{"compound": "Hg2Zn4TeSSe4", "space_group": "C2", "method": "Stillinger-Weber (force field)", "isotropic aggregate VS [km s⁻¹]": 2.009, "θD from the mean sound velocity [K]": 229.6}
{"compound": "Mo3WC4", "space_group": "Cm", "method": "PET-OMat-S (machine-learned potential)", "isotropic aggregate VS [km s⁻¹]": 3.222, "θD from the mean sound velocity [K]": 474.9}
{"compound": "Cs2ZnSn", "space_group": "Cmcm", "method": "HISS", "isotropic aggregate VS [km s⁻¹]": 1.054, "θD from the mean sound velocity [K]": 99.12}
{"compound": "Zn2HfO4", "space_group": "Imma", "method": "DFT (PBEsol)", "isotropic aggregate VS [km s⁻¹]": 2.772, "θD from the mean sound velocity [K]": 408.5}
{"compound": "MgCoMn3O8", "space_group": "P63mc", "method": "DFT (PBEsol)", "remark": "not the ground state", "isotropic aggregate VS [km s⁻¹]": 3.875, "θD from the mean sound velocity [K]": 599.0}
{"compound": "BaCa3Si8", "space_group": "R32", "method": "DFT (PBEsol)", "isotropic aggregate VS [km s⁻¹]": 2.922, "θD from the mean sound velocity [K]": 348.1}
{"compound": "ReAg8", "space_group": "I4/mmm", "method": "DFT (PBEsol)", "isotropic aggregate VS [km s⁻¹]": 1.637, "θD from the mean sound velocity [K]": 216.7}
{"compound": "Rb2KInI2Br2", "space_group": "P2/m", "method": "PET-OMat-S (machine-learned potential)", "isotropic aggregate VS [km s⁻¹]": 1.286, "θD from the mean sound velocity [K]": 120.2}
{"compound": "TiPtSi", "space_group": "P63mc", "method": "r2SCAN meta-GGA", "isotropic aggregate VS [km s⁻¹]": 2.794, "θD from the mean sound velocity [K]": 374.0}
{"compound": "Al2AsSb", "space_group": "R3m", "method": "DFT (PBEsol)", "isotropic aggregate VS [km s⁻¹]": 2.868, "θD from the mean sound velocity [K]": 320.6}
{"compound": "InGa2Al3P6", "space_group": "P3m1", "method": "HSE06 hybrid DFT", "isotropic aggregate VS [km s⁻¹]": 3.775, "θD from the mean sound velocity [K]": 450.8}
{"compound": "Hf4SiGe3", "space_group": "Pm", "method": "PET-OMat-S (machine-learned potential)", "isotropic aggregate VS [km s⁻¹]": 2.418, "θD from the mean sound velocity [K]": 305.3}
{"compound": "In4BiP3", "space_group": "P-43m", "method": "PET-OMAD-S (machine-learned potential)", "isotropic aggregate VS [km s⁻¹]": 2.036, "θD from the mean sound velocity [K]": 223.0}
{"compound": "Sr2Sb2O2S3", "space_group": "C2/m", "method": "BEEF-vdW", "isotropic aggregate VS [km s⁻¹]": 2.101, "θD from the mean sound velocity [K]": 246.4}
{"compound": "lead orthogermanate (Pb2GeO4)", "space_group": "P1", "method": "rVV10", "isotropic aggregate VS [km s⁻¹]": 1.665, "θD from the mean sound velocity [K]": 214.0}
{"compound": "W2Al2S3O5", "space_group": "P1", "method": "PET-OMAD-S (machine-learned potential)", "isotropic aggregate VS [km s⁻¹]": 3.252, "θD from the mean sound velocity [K]": 459.9}